Computed values

BaMnAl3 (space group Pm-3m) was studied in PBEsol+SOC, where its electronic density of states near the Fermi level (within about 0.4 eV) equals 0.432 states/eV per atom.
Mn substituting for Mg (14-fold site) in Mg4Au5Cu (space group P4/mmm) (25% Mn) was studied in PBEsol, where its electronic density of states near the Fermi level (within about 0.4 eV) equals 0.332 states/eV per atom, its spin polarization near the Fermi level equals -12.11 %, its cell spin magnetic moment equals 4.095 Bohr magnetons and its largest local spin magnetic moment μ_spin equals 3.913 Bohr magnetons.
Within LDA, a slab cut parallel to the (110) plane of In2Te (about 12 Å thick, with Tl for the outermost In) is found to have an electronic density of states near the Fermi level (within about 0.2 eV) of 0.372 states/eV per atom.
Within PET-OMat-S+D3(BJ) (machine-learned potential), a two-dimensional structure of TiGeTe6 (space group C2/m) (2 layers) is found to have a cleavage energy E_cl of 0.45 J/m².
A (010) film of Ca6Pt5Ag (about 7 Å thick ({110} on the underlying cubic axes)) was studied in PBEsol (remark: doubtful), where its WF equals 3.13 eV.
Ti_{Nb} (3-fold site) in NbN (space group P-62m) (1 in 18) was studied in r2SCAN, where its substitution energy equals -0.92 eV.
Within r2SCAN+SOC, Cu2PSe4 (space group I-42m) (remark: doubtful: it includes the strain energy of another functional's geometry) is found to have an E_f of -0.18 eV per atom.
Within HSE06, Hg_{i}^× in HgZnSe2 (space group P3m1) (48-atom cell) is found to have a calculated largest eigenvalue gap in the neighborhood of the Fermi level of 0.587 eV and a calculated E_LUMO − E_HOMO of 0.587 eV.